Computed values

Ti4SeTe7 [P3m1] / DFT-PBE (remark: doubtful: it includes the strain energy of another functional's geometry) / enthalpy of formation: -0.66 eV/atom
Sr2HfRuO6 [P4/mmm], +3% biaxial strain in the (110) plane, other dimensions held / DFT-PBE / DOS near E_F (about ±0.2 eV): 0.243 states/eV per atom / spin polarization ratio near the Fermi energy: -80.40 % / maximum spin magnetic moment on a single atom: 1.416 μ_B / mean biaxial stress (tension positive): 10.42 GPa
orthorhombic NbReB [Fmmm] / DFT-PBE / enthalpy of formation: -0.38 eV/atom
orthorhombic Si2As2O [Cmc2_1] / DFT-PBE / m_h* (harmonic average over directions): 0.780 m_e / G_H: 28.83 GPa / Young's modulus E in the Hill approximation: 66.62 GPa / isotropic Poisson ratio (VRH): 0.155 / longitudinal sound velocity v_l (polycrystalline): 4.487 km s⁻¹